4H-SiC [P6₃mc, hexagonal], chlorine–nitrogen defect pair (ClC–NC), 4H polytype, charge -1, spin 1/2, on the hexagonal site of C and the hexagonal site of C, about C1 symmetry, nucleus: C with 4 Si at 1.83 to 1.89 Å, 1.83 Å from the atom with the most spin / HSE (remark: rough, as it's sensitive to the k-mesh) / A(¹³C) principal value (smallest in magnitude) 26.7 MHz / ¹³C hyperfine principal value A_2 (intermediate in magnitude) 27.0 MHz / principal ¹³C hyperfine coupling constant of largest magnitude 33.1 MHz / part of the ¹³C hyperfine constant a_iso due to core-electron spin polarization -0.39 MHz
diamond (C), beryllium–sulfur defect pair (BeC–SC), charge -1, spin 1/2, about Cs symmetry, nucleus: C with 3 C at 1.51 to 1.55 Å and 1 S at 1.70 Å, 1.7 Å from the atom with the most spin, mean of 2 alike / HSE / A(¹³C) principal value (smallest in magnitude) 65.8 MHz / ¹³C hyperfine principal value A_2 (intermediate in magnitude) 67.1 MHz / principal ¹³C hyperfine coupling constant of largest magnitude 79.3 MHz / part of the ¹³C hyperfine constant a_iso due to core-electron spin polarization -1.91 MHz